| compound | space group | system | theory | remark | result |
|---|---|---|---|---|---|
| TaP2 | P-1 | - | MACE-MPA-0 (machine-learned potential) | - | V/N 16.0 Å³/atom |
| MgTi3Co4 | R-3m | neutral Ti vacancy (V_Ti) (8-fold site), 32-atom cell | GGA-PBEsol | doubtful | total magnetic moment per cell 1.574 μ_B |
| Ba4P2S | I41/amd | P-site Sb (Sb_P), 1 in 8 | r²SCAN | - | substitutional energy 0.26 eV |
| InAl2P2Sb | Imm2 | (010) surface, 12.4 Å film | mTASK | - | EA 3.57 eV |
| weissbergite (TlSbS2) | - | - | HSE | - | formation energy -0.37 eV/atom |
| CaTiIr2Ge | I-4m2 | neutral Ir vacancy (V_Ir), 25-atom cell, from the pure elements | r²SCAN+SOC | doubtful: it includes the strain energy of another functional's geometry | formation energy E_f 2.41 eV |
| BeCu2SiSe4 | I-42m | Sb substituting for Se, 1 in 16 | HSE | doubtful | calculated maximum gap around the Fermi energy 0.569 eV |
| Ta3Si2 | P4/mbm | neutral O interstitial defect (O_i), 30-atom cell, Si-rich | LDA | doubtful: it includes the strain energy of another functional's geometry | formation energy E_f -2.60 eV |
| MgRh3In2 | Cmmm | (010) surface, 13.4 Å film | LDA | doubtful: it includes the strain energy of another functional's geometry | γ_surf 1.82 J/m^2 |
| TaIr | Pmma | (001) slab, 4.8 Å film | GGA-PBEsol | - | γ_surf 2.39 J/m^2 |
| CuMnBiSe3 | P21/m | (010) slab, 7.9 Å film | HISS | not the ground state | IP 6.02 eV |
| Ba2HfS4 | P21/m | - | HSE | - | calculated maximum gap around the Fermi energy 3.474 eV; calculated energy of the lowest unoccupied state relative to the highest occupied state 3.474 eV |
| U3Fe2NiAl3 | P-62m | Al-site Zn (Zn_Al), 1 in 9 | MACE-MPA-0 (machine-learned potential) | - | substitutional energy 0.09 eV |
| ordered Ba0.5Sr0.5MgCoGa2 | P4/mmm | - | r²SCAN+rVV10 | - | average DOS within approximately ±0.4 eV of the Fermi level 0.539 states/eV per atom |
| NiCu4 | I4/m | (110) slab, 4.0 Å film | HSE | doubtful | average DOS within approximately ±0.2 eV of the Fermi level 0.347 states/eV per atom |
| SrPdAl3 | I4mm | (100) slab, 10.8 Å film | mBEEF | doubtful: it includes the strain energy of another functional's geometry | γ_surf 1.06 J/m^2 |
| La6RhCo2 | P-31m | (11-20) slab, 7.0 Å film | HSE | - | calculated VBM–CBM gap 0.00 eV |
| Ga7P4As3 | Cm | Ga-site Hg (Hg_Ga) (site 7 of 7), 1 in 14 | GGA-PBEsol | - | substitutional energy 1.61 eV |
| Pb2SnSeTe2 | P3m1 | - | rSCAN | - | calculated maximum gap around the Fermi energy 0.654 eV; calculated energy of the lowest unoccupied state relative to the highest occupied state 0.654 eV |
| PbRu2O6 | P-31m | neutral O vacancy, 27-atom cell, from the pure elements | r²SCAN+rVV10 | - | formation energy E_f 3.00 eV |
| TiNb7 | I4/mmm | Nb-site Zr (Zr_Nb) (site 1 of 3), 1 in 28 | r²SCAN | - | length of lattice vector a 4.681 angstrom; lattice constant c 13.18 angstrom; average distance from the dopant site to its 8 nearest neighbors 2.934 angstrom; relative change in volume per atom 0.825 % |
| CrAu6In | P4/mmm | Cr-site Co (Co_Cr), 1 in 4 | HSE | not the ground state | average DOS within approximately ±0.4 eV of the Fermi level 0.280 states/eV per atom; spin polarisation near the Fermi level 8.48 %; total magnetic moment per cell 15.27 μ_B; largest local magnetic moment (spin contribution) 4.166 μ_B |
| Sr3Zn2Sn4 | - | (110)-oriented film, about 9 Å thick (on the ordered crystal's own axes), with Ge for the outermost Sn | LDA | - | WF 2.78 eV |
| LaAlGe2 | - | (001)-oriented film, about 7 Å thick (on the ordered crystal's own axes), with Co for the outermost Al | GGA-PBEsol | - | WF 3.94 eV |